First-principles data

At the CCSD(T)//ωB97X-D3(BJ) level, H⁺ fragment ion production via e⁻ + MnH₂ → MnH + H⁺ + 2e⁻ in the gas phase (remark: not checked against measurements; a ground state's spin is unsure) shows a thermochemical threshold energy at 0 K of 16.59 eV. At the rev-vdW-DF2//r2SCAN+rVV10 level, the reaction Sb2(g) → Sb2* (adsorption of a growth species) on clean Ge(001)-2×1 (2.56 nm² cell) (remark: not checked against measurements) shows an adsorption energy (negative if bound) of -2.98 eV. At the r2SCAN+rVV10 level, a slab model of the orthorhombic Pca21 HfO₂ (101) surface (free-standing, 8 cation layers) (P along c, 1 F⁻ added to the P+ surface and 1 H⁺ to the P− surface per 36 Å²) (remark: not checked against measurements) shows a polar displacement in the film's middle as a share of the bulk's (along the bulk's direction) of 111 %, a polar displacement of the cations relative to the anions in the film's middle (in-plane magnitude) of 0.219 Å and a polar displacement of the cations relative to the anions in the film's middle (toward the positive face) of 0.231 Å. According to HSE06 on r2SCAN geometries, an H atom (neighbours Ga at 1.53 Å (which has 3 O); nearest O at 2.42 and 2.52 Å) at an O vacancy holding two H (charge 0; as two H on metals; the missing O was bonded to 1 In and 2 Ga; nearest metals Ga at 1.8 Å, In at 2.2 Å, Ga at 2.5 Å, Ga at 2.9 Å and Ga at 3.5 Å) in amorphous indium gallium oxide with an atomic In:Ga ratio of 3:1 (remark: such values missed their lab check, which had only other elements; a learned potential made the glass) has a quadrupole coupling C_Q of ²H of 0.080 MHz and a field-gradient asymmetry η of 0.06. According to RPBE, Rh 3-atom cluster supported on TiN(111) with a complete NH layer occupying the next layer of N sites (best structure from the search, no reaction with the substrate) (remark: the same calculation in r2SCAN+rVV10 missed its lab check; rests on an intact structure that is metastable against reacting with the surface; an idealized termination) has a binding energy per atom against isolated adatoms (positive if bound) of 0.59 eV, an energy to detach one atom as an isolated adatom of 1.37 eV, an energy per atom relative to the bulk metal of 2.73 eV and a binding energy per atom against free atoms (positive if bound) of 2.25 eV. At the harmonic transition-state theory on rev-vdW-DF2 level, the reaction SiH* → H* + Si* on Mo(321) (remark: this method missed its lab check on barriers) shows a log10 of the forward rate constant in s⁻¹ (200 °C) of 12.9, a log10 of the forward rate constant in s⁻¹ (300 °C) of 12.9, a log10 of the forward rate constant in s⁻¹ (400 °C) of 12.9 and a log10 of the backward rate constant in s⁻¹ (300 °C, per site at unit coverages) of 7.1. According to RPBE, Va_Ni in Al₃Ni (Pnma, orthorhombic) (remark: the same calculation in r2SCAN missed its lab check on diffusion in compounds) has an effective formation energy (stoichiometric crystal at 300 °C) of 0.97 eV. According to optB88-vdW//rev-vdW-DF2, NH₃* decomposition to NH₂* and H* on the (0001) face of ruthenium carrying 1.9 acetylacetonate groups per square nanometer (1.59 nm² cell, acac: acetylacetonate) (remark: not checked against measurements) has a reaction energy (each species adsorbed separately) of 0.33 eV. According to B2GP-PLYP-D3(BJ)//ωB97X-D3(BJ), gas-phase negative ion formation via e⁻ + GaCl₂(NSi₂H₆) → GaCl(NSi₂H₆)⁻ + Cl (remark: not checked against measurements) has a thermochemical threshold energy at 0 K of 1.41 eV. At the r2SCAN + T-matrix and Boltzmann transport level, P_Ga in cubic GaAs (q = +2, without phonon-carrier scattering) (remark: this method missed its lab check on dopants that give free carriers; the defect's scattering is probably a little low) shows a threshold defect concentration (lowering the lattice thermal conductivity at 300 K by 10%) of 2.8e+19 cm⁻³ and a threshold defect concentration (lowering the lattice thermal conductivity at 300 K by 50%) of 5.8e+20 cm⁻³. At the r²SCAN level, carbon at the coincidence-lattice interface between the (001) faces of Cu and TiN (1 solute per 0.83 nm², 13:9 surface unit cell match, twist angle 33.7°, TiN strain 1.5% and 1.5%) (remark: not checked against measurements; an idealized interface, with no sites tried inside the TiN) shows a free-surface segregation energy from an interstitial site in bulk Cu (negative if bound) (solute on the TiN fracture surface) of -0.49 eV. At the HSE level, oxygen vacancy with incorporated sulfur near the interface between amorphous Al₂O₃ and the amorphous InGaZnO₄ beneath it (0.4 Å from interface 2 on the amorphous Al₂O₃ side) (remark: one site in one model; one charge is only metastable; a nearby site is lower; a lower state of another sort isn't counted; includes a wider rearrangement of the stack; this method missed its lab check) shows a transition level above valence band of amorphous InGaZnO4 (+2/+1) of 3.96 eV. According to harmonic transition-state theory on optB88-vdW//rev-vdW-DF2, NH* → H* + N* on the Si-terminated PtSi(011) surface (b < a < c setting) (remark: the same calculation in rev-vdW-DF2 missed its lab check on barriers; the surface itself rearranges) has a log10 of the forward rate constant in s⁻¹ (200 °C) of -5.4, a log10 of the forward rate constant in s⁻¹ (300 °C) of -2.2, a log10 of the forward rate constant in s⁻¹ (400 °C) of 0.0 and a log10 of the backward rate constant in s⁻¹ (300 °C, per site at unit coverages) of 2.5. According to optB88-vdW//rev-vdW-DF2, the reaction CO* → C* + O* on Si-terminated tetragonal MoSi2(112) (remark: not checked against measurements; the surface itself rearranges) has a reaction energy (each species adsorbed separately) of -0.70 eV. According to HISS, an O vacancy near the interface of amorphous La2O3 on amorphous HfO2 (3.5 Å into the amorphous La2O3 from interface 2, at a site bonded to 4 La, Fermi level at the VBM of amorphous La2O3, against O2 molecules) (remark: one site in one model; includes a wider rearrangement of the stack; not converged with the cell's size; not checked against measurements) has a formation energy (charge 0) of 6.32 eV. According to RPBE on rescaled r2SCAN geometries, a free-standing 0.66 nm thick (111) film of ZrN (Fm-3m, cubic) (5 atomic planes thick, zirconium outermost on each side) (remark: not checked against measurements) has an excess energy over the bulk crystal (0 K, surplus atoms referred to Zr metal) of 0.394 eV/atom and an excess energy per nominal surface area (0 K, surplus atoms referred to Zr metal) of 1.71 J/m². According to r2SCAN-D4//ωB97X-D3(BJ), gaseous B(CH2tBu)Cl2 (name: dichloro(neopentyl)borane) (remark: this method's mean absolute error is over its lab check's limit) has a vertical ionization energy of 10.00 eV. According to CCSD(T)//ωB97X-D3(BJ), the gas-phase DEA reaction InH(NH₃) + e⁻ → In(NH₃) + H⁻ (remark: not checked against measurements) has a thermochemical threshold energy at 0 K of 1.85 eV. According to LDA, t-Hf₀.₅Zr₀.₅O₂ (space group P42/nmc) with 6.25% Ge on cation sites and 3.12% uncompensated V_O per O site (cell and ions relaxed to zero stress, single Hf₁₅Zr₁₅Ge₂O₆₂ SQS cell) (remark: not checked against measurements; the cell is held, and may deform if free) has a mean optical permittivity of 5.50. According to DD-PBE0 on HSE06 geometries, As_Si–B_Si in α-quartz SiO₂ (P3₂21, trigonal) (charge -1, spin 1/2, about C1 symmetry, nucleus: B with 4 O at 1.45 to 1.49 Å, part of the defect, 2.9 Å from the atom with the most spin) (remark: this charge is never the stable one) has an isotropic ¹¹B hyperfine coupling a of -8.14 MHz, an axial ¹¹B hyperfine coupling b (A∥ = a + 2b) of 1.84 MHz, a quadrupole coupling eQVzz/h of ¹¹B of -0.32 MHz and a net spin on the atom (in its Voronoi cell) of -0.002 electrons. According to ωB97M-V//ωB97X-D3(BJ), gas-phase bond cleavage in As(O)H⁻ yielding AsH + O⁻ (remark: not checked against measurements) has a dissociation energy at 0 K of 4.40 eV. According to rev-vdW-DF2//r2SCAN+rVV10, the reaction Ca(acac)* + F* + Sn(acac)2(g) → Ca(acac)2* + SnF(acac)(g) at a top Ca atom (originally bonded to 7 F) on CaF2(111) (1.52 nm² cell) (remark: not checked against measurements; crowded by its periodic images) has a reaction energy of the ligand's uptake of 0.24 eV. At the GGA-PBEsol level, polar orthorhombic (Pca2_1) ZrO₂, Ce on 6.25% of cation sites, dopants filling adjacent cation planes in turn, planes normal to the polar phase's c axis (no applied stress, Zr₃₀Ce₂O₆₄ model cell, single-domain crystal, axis convention: 1 the longest axis, 3 parallel to P on the fluorite-referenced branch) (remark: not checked against measurements) shows an elastic constant C11 of 352 GPa, an elastic constant C22 of 371 GPa, an elastic constant C33 of 358 GPa, an elastic constant C23 of 127 GPa, an elastic constant C13 of 113 GPa and an elastic constant C12 of 145 GPa. According to rev-vdW-DF2//r2SCAN+rVV10, HCl adsorbed on bare tetragonal SrTiO3(001), TiO2-ended (coverage 0.83 per nm², intact) (remark: not checked against measurements; the real surface's reconstruction is left out; at best metastable, as a reacted form is lower in r2SCAN+rVV10) has an adsorption energy (negative if bound) of -0.16 eV. At the ωB97X-D3(BJ) level, gaseous SnF4(NCMe) (name: (acetonitrile)tetrafluorotin) shows a Hirshfeld charge on the Sn atom of 0.85 e, a Hirshfeld charge on each F atom of -0.28 e and a Hirshfeld charge on the acetonitrile ligand of 0.28 e. At the r²SCAN level, HfO₂:Yb (Pca2₁, 12.5% cation-site substitution, 3.12% of O sites vacant for charge balance) (stress-free, one SQS (Hf₂₈Yb₄O₆₂), homogeneous switching, polar layers become spacers and spacers become polar) (remark: not checked against measurements) shows a switching barrier of 50.5 meV per formula unit, an energy of the reversed state relative to the start, with the dopants left in place of 36.5 meV per formula unit and a spontaneous polarization (half the charge switched along c) of 42.6 μC/cm². According to r²SCAN, an O atom (bonded to 2 In and 1 Ga; 2.82 Å from the defect) at an O vacancy holding two H (charge +2; as one H on metal and a hydroxyl; the missing O was bonded to 4 In; nearest metals In at 2.0 Å, In at 2.2 Å, In at 2.3 Å, In at 2.5 Å and Ga at 3.5 Å) in a-InGaZnO (In:Ga:Zn = 3:1:2) (remark: such values missed their lab check; a learned potential made the glass; includes a lasting rearrangement of the glass; the sign means little, as η is near 1) has a quadrupole coupling C_Q of ¹⁷O of 3.72 MHz and a field-gradient asymmetry η of 0.94. At the PBE0-D3(BJ) level, gaseous InF3(C2H4) shows a dipole moment of 4.59 D, a HOMO energy of -9.97 eV, a calculated HOMO-LUMO gap of 7.72 eV, a zero-point energy of 152.9 kJ/mol, a standard entropy at 298 K of 417 J/(mol K) and a harmonic wavenumber of the strongest infrared band of 606 cm-1. At the HSE06 on r2SCAN+rVV10 geometries level, polar orthorhombic (Pca21) ZrO2 with Dy on 6.25% of the cation sites and compensating vacancies on 1.56% of the O sites (stress-free, one quasi-random Zr30Dy2O63 cell, uniform polarization reversal with the polar and spacer layers swapping roles) (remark: 4f levels left out) shows a calculated band gap (at the transition state) of 5.10 eV. According to PBEsol on HSE06 geometries, B_Si–Hᵢ in 4H-SiC (4H polytype, charge -1, spin 1/2, on the hexagonal site of Si, about C3v symmetry, nucleus: Si with 4 C at 1.88 to 1.89 Å, 4.77 Å from the atom with the most spin, mean of 3 alike) has a net spin on the atom (in its Voronoi cell) of 0.003 electrons. According to LAK ΔSCF on r2SCAN geometries, an O atom (neighbours In at 2.07 Å (which has 5 O), In at 2.15 Å (6 O), In at 2.19 Å (6 O)) in a-InGaZnO (In:Ga:Zn = 10:1:1) (quenched, defect-free, sample ID 2) (remark: not checked against measurements; a learned potential made the glass) has a core-level O 1s binding-energy shift (relative to its element's mean in the defect-free film) of -0.52 eV. According to r2SCAN ΔSCF on r2SCAN+rVV10 geometries, an N atom (in C3H8N; bonded to 2 C, and to Si of the surface) of the adsorbed product of the step Si-H* + Hf(NEtMe)4 → Si-NEtMe* + HfH(NEtMe)3 on silicon (100) surface in the 2×1 reconstruction with one hydrogen atom bonded to each dimer atom (coverage 0.85 × 10¹⁴ cm⁻²) (remark: the product may have lower forms) has a core-level N 1s binding energy (from the vacuum level of the adsorbate-free surface, calibrated to one measured line) of 402.70 eV.